hexagonal ordered W0.5Mo0.5S2 in P-6m2
functional: DFT-HSE06
assured density-of-states mass of the holes in HSE06: 0.84 mₑ
mean hole mass within the layers in HSE06: 0.99 mₑ